DFT results

A free-standing (100) slab, 1.79 nm thick, of TaC in Fm-3m (8-layer slab at 300 K, current in the [011] direction) was studied in RPBE on rescaled r2SCAN geometries (remark: not checked against measurements), where its ballistic electrical conductance per unit transverse length equals 23.8 G₀/nm, its ballistic Landauer conductance per cross-sectional area G/A equals 1.03 ×10¹⁵ S/m², its area-normalized ballistic conductance relative to bulk equals 0.969 and its CRTA conductivity divided by the bulk value at identical τ equals 0.836.
A free-standing (10-10) slab, 1.17 nm thick, of Ru in P63/mmc (10 atomic layers thick, both surfaces Ru-terminated and cut 0.78 Å above the subsurface layer, ordered Cl overlayer of 8.7 atoms nm⁻² on top, T = 300 K, current in the [0001] direction) was studied in RPBE on rescaled r2SCAN geometries (remark: not checked against measurements; functionals differ widely on its moments; the adsorbed atoms are so close that they probably repel and overlap), where its ballistic electrical conductance per unit transverse length equals 14.0 G₀/nm, its ballistic Landauer conductance per cross-sectional area G/A equals 0.915 ×10¹⁵ S/m², its area-normalized ballistic conductance relative to bulk equals 0.554, its CRTA conductivity divided by the bulk value at identical τ equals 0.286, its G↑/(G↑ + G↓) in the ballistic limit (↑ = majority spin) equals 52 % and its G_bal/G_bal,clean along the same crystal direction equals 0.837.
A free-standing (001) slab, 1.17 nm thick, of TaAs in I41md (non-symmetric slab, 8 layers of atoms, tantalum-terminated upper face decorated with ordered hydrogen adatoms (8.4 nm⁻²), at 300 K, current parallel to the more resistive <100> axis in the film plane) was studied in r²SCAN (remark: not checked against measurements), where its ballistic conductance per width G/W at -0.2 eV relative to the Fermi level equals 4.24 G₀/nm, its ballistic conductance per width G/W at -0.1 eV relative to the Fermi level equals 4.03 G₀/nm, its ballistic conductance per width G/W at +0.1 eV relative to the Fermi level equals 3.60 G₀/nm and its ballistic conductance per width G/W at +0.2 eV relative to the Fermi level equals 2.71 G₀/nm.
A free-standing (010) slab, 0.97 nm thick, of HfSi2 in Cmcm (6-atomic-layer slab, both surfaces Si-terminated, unrelaxed spacing of 2.10 Å to the subsurface Hf layer, T = 300 K, transport along [100]) was studied in RPBE on rescaled r2SCAN geometries (remark: not checked against measurements), where its ballistic electrical conductance per unit transverse length equals 10.8 G₀/nm, its ballistic Landauer conductance per cross-sectional area G/A equals 0.849 ×10¹⁵ S/m², its area-normalized ballistic conductance relative to bulk equals 2.24 and its CRTA conductivity divided by the bulk value at identical τ equals 1.66.